## monoclinic HfO2, Sr_Hf defect, charge -1, spin 1/2, about C1 symmetry, nucleus: O with 1 O at 2.09 Å and 4 Hf at 2.18 to 2.43 Å, 2.09 Å from the atom with the most spin
hybrid DFT (HSE06) results
remark: this charge is never the stable one
isotropic ¹⁷O hyperfine coupling a: -81.1 MHz
axial ¹⁷O hyperfine coupling b (A∥ = a + 2b): -66.5 MHz
quadrupole coupling eQVzz/h of ¹⁷O: -6.27 MHz
field-gradient asymmetry η: 0.06
net spin on the atom (in its Voronoi cell): 0.406 electrons
net s spin on the atom (in its PAW sphere): 0.012 electrons